post-aragonite CaCO₃ | r²SCAN | net spin moment: 0.0 μB/atom
Ca₃TiRh₄Sn₁₂ (space group P4₂/mcm) | r²SCAN (remark: the magnetic order is undecided) | net spin moment: 0.0 μB/atom
GeTcO₄ (space group P2₁/c) | HSE | calculated lowest direct bandgap: 2.53 eV | D_calc: 6.41 g cm⁻³ | decomposition energy ΔE_d (compound minus competing phases): 18 meV per atom
KMoO₂ (space group P1̄) | r²SCAN | largest local moment: 1.25 Bohr magnetons | μ_0M_s: 0.00 T